Calculated properties

[DFT (PBEsol)] β-Si3N4(0001) with 6.0 NH2 and 6.0 NH per nm², band of the scissor of NH2 bonded to Si (the lower in wavenumber of 2 such; 2 modes per cell) at the reacting site after the step Ru(chd)(CO)3 → Ru(chd)(CO)2* + CO (chd = 1,3-cyclohexadiene), 1.5 nm² cell (remark: such values missed their lab check in r2SCAN+rVV10; the product may have lower forms): intensity-weighted ⟨ν̃_harm⟩ = 1444 1/cm
[r²SCAN+rVV10] hydroxylated m-HfO₂(001) with 7.6 bridging OH/nm², band of the O-H stretch of hydrogen-bonded OH bonded to two Hf (the 2nd highest in wavenumber of 3 such; one mode per cell) at the reacting site before the step O-H* + (O)2HfCl2* → (O)3HfCl* + HCl (earlier: HfCl4 binds at O-H and loses Cl as HCl, then the grafted group loses Cl as HCl to another O-H; one surface proton had also moved), A_cell = 1.1 nm² (remark: such values missed their lab check in r2SCAN+rVV10): harmonic wavenumber = 3321 1/cm, harmonic wavenumber after deuteration (H → D) = 2419 1/cm
[rev-vdW-DF2] hydroxylated α-Al2O3(0001), with 15.3 bridging OH per nm², band of the skeletal bend at C bonded to O and Ru (mixed with the skeletal bend at C bonded to three C and Ru; skeletal bend at Ru bonded to six C and O; the 3rd highest in wavenumber of 3 such; one mode per cell) at the reacting site after the step Ru(dmbd)(CO)3 → Ru(dmbd)(CO)2* + CO (dmbd = 2,3-dimethylbutadiene), 1.4 nm² cell (remark: such values missed their lab check in r2SCAN+rVV10; the product may have lower forms; less sure, as it couples to atoms that were held): harmonic wavenumber = 420 1/cm
[rev-vdW-DF2] a-InGaZnO₄ (6.9 OH/nm²), band of the O-H stretch of hydrogen-bonded OH bonded to Ga and In (one mode per cell) at the reacting site before the step O-H* + O-SiH2(NHtBu)* → (O)2SiH2* + tBuNH2 (earlier: SiH2(NHtBu)2 binds at O-H and loses NHtBu as tBuNH2), A_cell = 1.2 nm² (remark: such values missed their lab check in r2SCAN+rVV10; one small patch, and a learned potential made the glass): harmonic wavenumber = 3005 1/cm
[r²SCAN+rVV10] a-SiO₂ (4.1 OH/nm²), band of the antisymmetric C-H stretch of CH2 bonded to C and N (mixed with the symmetric C-H stretch of CH3 bonded to C; the higher in wavenumber of 2 such; one mode per cell) at the reacting site before the step (O)2Hf(NEtMe)2* + H2O → (O)2Hf(NEtMe)(OH)* + HNEtMe (earlier: Hf(NEtMe)4 binds at O-H and loses NEtMe as HNEtMe, then the grafted group loses NEtMe as HNEtMe to another O-H), A_cell = 1.5 nm² (remark: such values missed their lab check in r2SCAN+rVV10; one small patch, and a learned potential made the glass): harmonic wavenumber = 3026 1/cm, anharmonic wavenumber estimated from a Morse potential = 2897 1/cm, harmonic wavenumber after deuteration (H → D) = 2242 1/cm
[r²SCAN+rVV10] clean Si(100)-p(2×2) with buckled dimers, band of the Si-Cl stretch of Cl bonded to Si (one mode per cell) at the reacting site before the step HfCl3* → HfCl2* + Cl* (earlier: HfCl4 dissociates at its bond to Cl), A_cell = 1.2 nm²: harmonic wavenumber = 528 1/cm
[RPBE at r²SCAN's lattice] hexagonal germanium oxide, vacancy-P pair (V_O–P_Ge), charge -1, C1 symmetry, local vibrational mode: the 3rd highest of 7, mostly of atoms other than the defect's P, in a phonon gap (remark: its lab check passed, but had no case like this): harmonic wavenumber = 638 1/cm
[rev-vdW-DF2] bare Ru(0001), band of the antisymmetric stretch of H bonded to Ru and Si (mixed with the bend of SiH bonded to three Ru; symmetric stretch of H bonded to Ru and Si; one mode per cell) at the reacting site before the step SiH3* → SiH2* + H* (earlier: SiH4 dissociates at its bond to H), 1.0 nm² cell (remark: such values missed their lab check in r2SCAN+rVV10; other bonds also changed, which the equation doesn't show): harmonic wavenumber = 663 1/cm
[HSE06 at r²SCAN's lattice] cubic scandium(III) oxide [Ia3̄, No. 206], H-H pair (Hᵢ–Hᵢ), charge 0, C1 symmetry, local vibrational mode: the highest of 4, mainly a stretch of H-H (remark: the structure may be metastable in r2SCAN): harmonic wavenumber = 4332 1/cm
[r²SCAN+rVV10] (NH₂ + H)/AlN(101̄0) at full coverage (one NH₂ atop each surface Al, one H atop each surface N), band of the wag of NH2 bonded to Al (the lower in wavenumber of 2 such; 2 modes per cell) at the reacting site before the step N-H* + N-Hf(NH2)3* → (N)2Hf(NH2)2* + NH3 (earlier: HfCl4 binds at N-H and loses Cl as HCl, then NH3 replaces the grafted group's Cl with NH2, releasing HCl (three times)), A_cell = 0.9 nm²: intensity-weighted ⟨ν̃_harm⟩ = 629 1/cm
[RPBE] diamond-cubic germanium, F-F pair (Fᵢ–Fᵢ), at the measured lattice, charge 0, C2h symmetry, local vibrational mode: the highest of 4, shared by the defect's F and F (remark: the cell may be too small): harmonic mode frequency ω (64-site supercell, Brillouin zone sampled at one point) = 402 1/cm
[r2SCAN meta-GGA] beta-silicon carbide, vacancy-P pair (V_Si–P_Si), 3C polytype, charge -1, Cs symmetry, local vibrational mode: the 3rd highest of 3, mostly of atoms other than the defect's P, in a phonon gap (remark: its lab check passed, but had no case like this): harmonic wavenumber = 719 1/cm, harmonic frequency with ¹³C replacing one ¹²C atom 1.85 Å from the defect's P = 702 1/cm
[r²SCAN+rVV10] clean Mo(110), band of the antisymmetric C-H stretch of CH3 bonded to C (one mode per cell) at the reacting site before the step Et* → CH2=CH2* + H* (earlier: Et is adsorbed alone), A_cell = 1.1 nm² (remark: such values missed their lab check in r2SCAN+rVV10): harmonic wavenumber = 3116 1/cm, anharmonic wavenumber estimated from a Morse potential = 2985 1/cm, harmonic wavenumber after deuteration (H → D) = 2314 1/cm